{"formula": "clean (0001) facet of Ru", "case": "reaction Hf(NMe2)4 → Hf(NMe2)3* + NMe2* (Hf(NMe2)4 = tetrakis(dimethylamido)hafnium) at a full inhibitor layer of diethyl sulfide (bound by Et2S → C2H5S* + C2H5*; 2.5 per nm²), in-plane cell area 1.57 nm²", "xc": "r²SCAN+rVV10", "remark": "an unconfirmed saddle; the inhibitors move aside, over an unknown barrier", "Bader charge of the reacting Ru atom at the transition state [e]": 0.22, "Bader charge of the reacting Hf atom at the transition state [e]": 2.39, "Bader charge of the reacting N atom at the transition state [e]": -1.09}